{"formula": "Ba2RuTaO6", "sg": "P4/mmm", "xc": "revPBE", "magnetic moment [μ_B/atom]": 0.1}
{"formula": "platinum phosphide (PtP₂)", "sg": "C2/c, monoclinic", "xc": "MACE-MPA-0 (machine-learned potential)", "arithmetic mean of the Voigt and Reuss shear moduli [GPa]": 84.16, "Young's modulus E in the Hill approximation [GPa]": 214.6, "Poisson's ratio ν_H in the Hill approximation": 0.275, "polycrystalline longitudinal sound velocity [km s⁻¹]": 5.688, "polycrystalline shear wave velocity [km s⁻¹]": 3.169, "elastic Debye temperature θ_D [K]": 408.8}
{"formula": "ordered Cd₀.₅Zn₀.₅S", "sg": "P3m1, trigonal", "case": "-4.5% biaxial strain in the (0001) plane, other dimensions held", "xc": "GGA-PBE", "ΔE vs. the undeformed cell [meV per atom]": 42.35, "average in-plane normal stress (+ tensile, − compressive) [GPa]": -7.174}
{"formula": "Au-Ag-Al compound AuAgAl", "sg": "R3m, rhombohedral", "case": "on the lattice of AuAgIn", "xc": "GGA-PBEsol", "density of states N(E) averaged over approximately E_F ± 0.2 eV [states/eV per atom]": 0.315}
{"formula": "CsKBr2", "sg": "R-3m", "case": "at 2 GPa", "xc": "GGA-PBE", "C33 [GPa]": 26.32, "C44 [GPa]": 15.37, "Poisson's ratio ν_H in the Hill approximation": 0.338, "polycrystalline longitudinal sound velocity [km s⁻¹]": 2.959, "polycrystalline shear wave velocity [km s⁻¹]": 1.465, "elastic Debye temperature θ_D [K]": 144.0}
{"formula": "Sn2PtS5Se", "sg": "P3m1", "case": "+1% uniaxial strain along [0001], other dimensions held", "xc": "DFT-LDA", "remark": "doubtful", "hole eff. mass (directional harmonic avg.) [m₀]": 1.097}
{"formula": "vanadium sulfide (VS₂)", "sg": "Pa-3, cubic", "case": "-1% biaxial strain in the (001) plane", "xc": "GGA-PBEsol", "calculated E_gap [eV]": 0.0}
{"formula": "palladium platinum germanide (PdPtGe)", "sg": "Amm2, orthorhombic", "case": "+3.6% shear strain between [010] and [001]", "xc": "LAK", "density of states N(E) averaged over approximately E_F ± 0.2 eV [states/eV per atom]": 0.216}
{"formula": "InBiO₂Te", "sg": "I4mm, tetragonal", "xc": "SevenNet-l3i5 (machine-learned potential)", "formation energy per atom [eV/atom]": -1.0}
{"formula": "strontium niobium oxide (Sr₄Nb₂O₉)", "sg": "P-3m1, trigonal", "xc": "r²SCAN", "calculated E_g^dir [eV]": 3.527}
{"formula": "GaIn₃Se₃S", "sg": "P3m1, trigonal", "case": "+2.4% uniaxial strain along [11-20]", "xc": "PBE0@PBE", "calculated E_g^dir [eV]": 1.530}
{"formula": "tantalum ruthenium oxide (TaRuO₄)", "sg": "P2₁/c, monoclinic", "case": "+1.2% uniaxial strain along [001]", "xc": "GGA-PBEsol", "highest spin magnetic moment among all atomic sites [μB]": 0.443, "ΔE vs. the undeformed cell [meV per atom]": 1.145, "uniaxial stress (tension positive) [GPa]": 3.210}